{"formula": "TiHfNS", "sg": "R3m", "xc": "PBEsol", "DOS within ~0.2 eV of EF [states/eV per atom]": 0.611, "Fermi-surface average of vF [10⁵ m/s]": 4.146, "arithmetic mean of the Voigt and Reuss shear moduli [GPa]": 124.3, "Hill-averaged Young's modulus [GPa]": 308.3, "elastic tensor component C11 [GPa]": 339.0, "elastic tensor component C12 [GPa]": 98.37}
{"formula": "Al2AgB6", "sg": "P6/mmm", "xc": "HSE12s+SOC", "DOS within ~0.2 eV of EF [states/eV per atom]": 0.128}
{"formula": "YCuAl2", "sg": "Cmcm", "xc": "HSE06", "DOS within ~0.2 eV of EF [states/eV per atom]": 0.297}
{"formula": "Ga2CuLaCd", "sg": "I-4m2", "xc": "AM05", "DOS within ~0.2 eV of EF [states/eV per atom]": 0.391}
{"formula": "Hf2Si", "sg": "I4/mcm", "case": "biaxially strained by +2.4% in the (001) plane", "xc": "HSE06", "remark": "doubtful", "DOS within ~0.2 eV of EF [states/eV per atom]": 0.319}
{"formula": "CuAgSrGe2", "sg": "I-4m2", "xc": "HSE06", "DOS within ~0.2 eV of EF [states/eV per atom]": 0.283, "arithmetic mean of the Voigt and Reuss shear moduli [GPa]": 39.47, "Hill-averaged Young's modulus [GPa]": 99.52, "elastic tensor component C11 [GPa]": 125.6, "elastic tensor component C12 [GPa]": 24.07, "elastic tensor component C13 [GPa]": 51.64}
{"formula": "Ni2La2GeSi", "sg": "P-6m2", "xc": "r2SCAN+SOC", "DOS within ~0.2 eV of EF [states/eV per atom]": 0.960}
{"formula": "SnNbTiHf", "sg": "P4mm", "xc": "PBEsol", "DOS within ~0.2 eV of EF [states/eV per atom]": 0.710, "Fermi-surface average of vF [10⁵ m/s]": 3.728, "arithmetic mean of the Voigt and Reuss shear moduli [GPa]": 54.08, "Hill-averaged Young's modulus [GPa]": 142.4, "elastic tensor component C11 [GPa]": 175.6, "elastic tensor component C12 [GPa]": 117.1}
{"formula": "Nb3BeTa2", "sg": "R-3m", "xc": "PBEsol", "DOS within ~0.2 eV of EF [states/eV per atom]": 0.913, "arithmetic mean of the Voigt and Reuss shear moduli [GPa]": 53.32, "Hill-averaged Young's modulus [GPa]": 145.7, "elastic tensor component C11 [GPa]": 261.7, "elastic tensor component C12 [GPa]": 143.6, "elastic tensor component C13 [GPa]": 140.0}
{"formula": "Sn3SSe3Te2", "sg": "P3m1", "xc": "rev-vdW-DF2", "DOS within ~0.2 eV of EF [states/eV per atom]": 0.270, "arithmetic mean of the Voigt and Reuss shear moduli [GPa]": 12.38, "Hill-averaged Young's modulus [GPa]": 32.57, "elastic tensor component C11 [GPa]": 71.33, "elastic tensor component C12 [GPa]": 25.77, "elastic tensor component C13 [GPa]": 23.26}
{"formula": "D023 InPd3", "xc": "PBEsol", "remark": "doubtful: the average over energy may be far from the value at the Fermi level itself, and can even change the other way", "DOS within ~0.2 eV of EF [states/eV per atom]": 0.495}
{"formula": "Hg2MgS3", "sg": "Immm", "case": "in the unit cell of MgCd2S3", "xc": "r2SCAN", "DOS within ~0.2 eV of EF [states/eV per atom]": 0.225}
{"formula": "Ru3Hf5", "sg": "P4/mmm", "xc": "vdW-DF3-opt1", "DOS within ~0.2 eV of EF [states/eV per atom]": 0.663}
{"formula": "RuTa3", "sg": "Pm-3n", "xc": "r2SCAN+SOC", "DOS within ~0.2 eV of EF [states/eV per atom]": 0.582, "relative energy vs. the P4/mmm polymorph [meV per atom]": 19.45}
{"formula": "ordered Mo0.5W0.5Si2", "sg": "Cmmm", "xc": "r2SCAN+SOC", "DOS within ~0.2 eV of EF [states/eV per atom]": 0.069}
{"formula": "ordered Sn0.25Ge0.75", "sg": "R-3m", "xc": "r2SCAN+rVV10", "DOS within ~0.2 eV of EF [states/eV per atom]": 0.030}
{"formula": "WMoSi2C4", "sg": "P3m1", "xc": "WC", "DOS within ~0.2 eV of EF [states/eV per atom]": 0.401}
{"formula": "Cu4PtNb", "sg": "F-43m", "xc": "AM05", "DOS within ~0.2 eV of EF [states/eV per atom]": 0.594}
{"formula": "Al2Cu4Y", "sg": "I4/mmm", "xc": "r2SCAN", "DOS within ~0.2 eV of EF [states/eV per atom]": 0.364}
{"formula": "InScSb2Te6", "sg": "R3m", "xc": "optB86b-vdW", "DOS within ~0.2 eV of EF [states/eV per atom]": 0.224}
{"formula": "SnCo3Ge2", "sg": "P6/mmm", "xc": "r2SCAN+rVV10", "DOS within ~0.2 eV of EF [states/eV per atom]": 0.331}
{"formula": "SnPd2La2As", "sg": "P-6m2", "case": "in the unit cell of La2Pd2GeAs", "xc": "PBEsol", "DOS within ~0.2 eV of EF [states/eV per atom]": 0.483, "unscreened plasma energy averaged over polarisation directions [eV]": 3.049, "basal-plane Drude plasma energy ħω_p [eV]": 3.489, "Drude plasma energy ħω_p along the c axis [eV]": 1.885, "directionally averaged resistivity–mean free path product [10⁻¹⁶ Ω m²]": 23.95, "(ρλ)_ab [10⁻¹⁶ Ω m²]": 22.07}
{"formula": "Mg2TiRh4In", "sg": "P4/mmm", "xc": "LAK", "remark": "doubtful: the average over energy may be far from the value at the Fermi level itself, and can even change the other way", "DOS within ~0.2 eV of EF [states/eV per atom]": 0.230}
{"formula": "NaSe3", "sg": "Imm2", "xc": "AM05", "DOS within ~0.2 eV of EF [states/eV per atom]": 0.322, "Fermi-surface average of vF [10⁵ m/s]": 4.541}